Simulation summary

With r²SCAN, we obtain for the point defect Va_{Hf} in monoclinic hafnia (total magnetic moment 1 μB for q = -3 and 0 μB for q = -4) (remark: one charge is never the lowest (negative U)) a mass-weighted displacement ΔQ between charge states -3 and -4 of 3.39 amu^½ Å and a largest single-atom relaxation between charge states -3 and -4 of 0.26 Å.